Calculated properties

tetragonal GaP (space group I-4m2), +2.4% biaxial strain in the (001) plane by HSE06@PBE -> calculated maximum gap around the Fermi energy 2.007 eV, calculated energy gap between occupied and unoccupied states 2.007 eV; vs experiment: GaP (F-43m): band gap = 2.25 eV (p-type)